Simulation summary

| formula | space group | theory | energy of formation [eV per atom] |
|---|---|---|---|
| Cu₂PtCl₆ | C2/m, No. 12 | r2SCAN+rVV10 | -0.70 |